Calculated properties

formula  space group  case  functional  remark  result
V_O defect in amorphous In2O3  -  sample-averaged  r²SCAN + transition-state theory  a learned potential made the glass; not checked against measurements; some of HISS's saddles weren't converged  log10 of the defect diffusion coefficient in cm²/s at 100 °C, with the Fermi level at the CBM and trapping at charge 0 -16.5
the gas-phase protolysis Ga(C2H5)3 + CH3CH2OH → Ga(CH3CH2O)(C2H5)2 + C2H6  -  -  ωB97M-V//ωB97X-D3(BJ)  this method missed its lab check on activation energies  enthalpy of activation at 298 K (singlet pathway, from separated reactants) 26.8 kJ mol⁻¹
fluorine-doped Ga2O3 in the α (R-3c) phase (F on 2.08% of O sites, 1.3×10²¹ F atoms per cm³)  -  non-SOC calculation, ordered array of neutral impurities, host at its undoped r2SCAN lattice constants  TASK on r²SCAN geometries  the same calculation in HSE06 missed its lab check  calculated host band gap change from the same number of free electrons alone (jellium countercharge, no dopant atoms) -0.036 eV; optical mass m_opt with the donors replaced by host atoms and jellium at the same free-electron count 0.445 mₑ; unscreened plasma energy ħω_p of the undoped host at the same electron density in jellium 2.00 eV
amorphous In-Ga-Zn oxide (In:Ga:Zn = 1:3:6)  -  O atom (bonded to 1 In, 1 Ga and 2 Zn; 3.56 Å from the defect) at interstitial H (charge +1; as a hydroxyl; nearest metals Ga at 2.4 Å, Ga at 2.5 Å, Zn at 2.8 Å, In at 3.4 Å and Zn at 3.5 Å)  HSE06 on r²SCAN geometries  such values missed their lab check; a learned potential made the glass; the sign means little, as η is near 1  ¹⁷O NMR quadrupolar coupling parameter C_Q 3.35 MHz
zinc-blende GaP  F-43m  O on P's site next to Si on Ga's site, charge -1, spin 1/2, about C1 symmetry, nucleus: Si with 1 O at 1.60 Å and 3 P at 2.26 to 2.36 Å, part of the defect, 3.74 Å from the atom with the most spin  hybrid DFT (HSE06)  this charge is never the stable one; rough, as it's sensitive to the k-mesh; the isotropic part lacks core polarization  ²⁹Si isotropic hyperfine coupling constant -4.26 MHz; anisotropic ²⁹Si hyperfine constant b (A∥ = a + 2b) -0.20 MHz
gallium zinc oxide (amorphous, 1 Ga per 2 Zn)  -  Zn atom (with a share of the trapped electrons; neighbours O at 1.95, 1.97 and 2.07 Å; nearest metal Zn at 2.48 Å; 1.73 Å from the defect) at an O vacancy (charge 0; the missing O was bonded to 4 Zn; nearest metals Zn at 1.4 Å, Zn at 1.4 Å, Zn at 1.7 Å, Zn at 3.1 Å and Zn at 3.4 Å)  LAK on r²SCAN geometries  such values missed their lab check; a learned potential made the glass  ⁶⁷Zn C_Q 25.0 MHz; η (EFG) 0.07
TS1 of the acid hydrolysis, with H3O⁺ in aqueous solution, of the Si-O bond linking SiF3 and OSiH3 in a SiO2 cluster model  -  6 further explicit waters, etchant at 1 mol/L, associative path; at this point: Si-O forms  ωB97M-V/SMD//B3LYP-D4  -  WBI of the Si–O bond to the leaving group 0.77; IAO charge on the central Si atom 2.07 e; leaving O atom charge (IAO) -1.02 e; Wiberg bond index of the forming Si–O bond 0.24
clean p(2×2)-reconstructed Si0.5Ge0.5(100) surface with asymmetric dimers  -  O atom (bonded to 2 Si of the surface) of reacted O2 (split into O (on Si) and O (on Ge and Si)), adsorbed at an areal density of 0.82/nm²  PBEsol ΔSCF on r²SCAN+rVV10 geometries  not checked against measurements; one random arrangement of the alloy; other products may be lower  oxygen 1s core-electron binding energy shift (ΔCEBE) from O bonded to 2 H in gaseous H2O -4.08 eV
amorphous In-Ga oxide (In:Ga = 3:1)  -  O atom (bonded to 3 In; 2.62 Å from the defect) at an O vacancy (charge 0; the missing O was bonded to 2 In and 2 Ga; nearest metals Ga at 1.7 Å, In at 2.3 Å, Ga at 2.4 Å, In at 2.5 Å and Ga at 3.5 Å)  DFT (r2SCAN)  not checked against measurements; a learned potential made the glass; the structure isn't a minimum in HSE06; it may ionize in a larger cell; with the core hole its sign may differ  initial-state ΔBE(O 1s) vs. the O mean in the defect-free film 0.05 eV; initial-state chemical shift of the O 1s XPS binding energy from the same atom's defect-free value 0.33 eV
gas-phase protolysis NbH3Cp2 + N2H4 → NbH2(NH2NH)Cp2 + H2  -  -  PW6B95-D3(BJ) on a saddle from the learned potential OrbMol-v2  not checked against measurements; DFT didn't confirm this saddle  electronic energy of the singlet transition state relative to the separated reactants 190.3 kJ mol⁻¹
the aqueous cleavage of the Ge-H bond of GeH2(SiH3)-H (a cluster model of SiGe) by water (helped by NH3)  -  3 further explicit waters, etchant at 1 mol/L, direct path with no adduct  ωB97M-V/SMD//B3LYP-D4  this method missed its lab check; ωB97M-V's barriers for Ge and SiGe are far above those from measured etch rates  electronic part (gas phase) of the Gibbs activation barrier at 25 °C 165.1 kJ mol⁻¹; continuum solvation contribution to ΔG‡ at 25 °C -56.4 kJ mol⁻¹; zero-point vibrational energy (ZPVE) contribution to the Gibbs energy of activation at 25 °C -7.3 kJ mol⁻¹; finite-temperature enthalpy correction to the Gibbs free energy barrier (without ZPVE) at 25 °C 1.2 kJ mol⁻¹; −TΔS contribution to ΔG‡ at 25 °C 44.2 kJ mol⁻¹
triclinic ordered GeSe0.25S0.75  P-1  Ba_Ge center, alloy with ordered site occupancy, 2i crystallographic site with 3 adjacent sulfur atoms, 2.44 Å away on average  hybrid DFT (HSE06)  -  only stable charge state q 0.00 e
amorphous mixed oxide of indium, gallium and zinc in the atomic proportions 1:4:1  -  In atom (bonded to 5 O; 2.42 Å from the defect) at interstitial H (charge -1; as a hydroxyl; nearest metals In at 2.4 Å, Ga at 2.5 Å, Ga at 2.7 Å, In at 2.8 Å and In at 2.8 Å)  DFT (r2SCAN)  not checked against measurements; a learned potential made the glass; metals trap two of the electrons, and in HSE06 such forms are almost never as stable as charge +1; includes a lasting rearrangement of the glass; without the cell's charged background, about 0.2 eV higher per unit of positive charge; with the core hole its sign may differ  initial-state ΔBE(In 1s) vs. the In mean in the defect-free film 0.01 eV; initial-state chemical shift of the In 1s XPS binding energy from the same atom's defect-free value -0.51 eV
amorphous In-Zn oxide (In:Zn = 1:2)  -  O atom (bonded to 1 In and 3 Zn; 2.77 Å from the defect) at an O vacancy holding two H (charge 0; as two H on metals; the missing O was bonded to 2 In and 2 Zn; nearest metals In at 2.1 Å, Zn at 2.2 Å, Zn at 2.4 Å, In at 2.8 Å and Zn at 3.0 Å)  DFT (r2SCAN)  not checked against measurements; a learned potential made the glass; includes a lasting rearrangement of the glass; with the core hole its sign may differ  initial-state ΔBE(O 1s) vs. the O mean in the defect-free film -0.02 eV; initial-state chemical shift of the O 1s XPS binding energy from the same atom's defect-free value 0.32 eV
quartz (SiO2)  P3_221  Ge_Si–Li_i complex, charge state -1  DFT (r2SCAN)  such values missed their lab check  Si 2p E_B(defective) − E_B(pristine) in the initial-state picture for an atom 4.3 Å from the defect centre -0.43 eV; O 1s E_B(defective) − E_B(pristine) in the initial-state picture for an atom 4.3 Å from the defect centre -0.65 eV; O 1s binding-energy shift from the defect-free crystal in the initial-state approximation (average of 2 atoms 4.6 Å from the defect center) -1.31 eV
Ti occupying an Al site at the coincidence-site-lattice Σ9 (221)[1-10] symmetric tilt boundary in CsCl-type RuAl  -  0.80 nm² per solute atom  DFT (PBEsol)  not checked against measurements; the fracture surfaces are metastable  free-surface minus interface segregation energy per solute atom (Rice-Wang, negative = embrittling), with the solute at its as-cleaved surface site 0.26 eV